Q: What does rev-vdW-DF2 give for the surface reaction Mo(NH3)(OH)(ads) → MoO(NH3)(ads) + H(ads) on the Mo/N-terminated (001) plane of β-Mo2N (remark: this method missed its lab check)?
A: The activation barrier relative to the adsorbed reactant is 0.91 eV.